DFT results

Calculations on the FeRu(001) surface in Fd-3m (film 7.3 angstroms in thickness) with r2SCAN+rVV10 (remark: not the ground state; doubtful: it includes the strain energy of another functional's geometry) yield a surface energy per unit area of 3.05 J m⁻².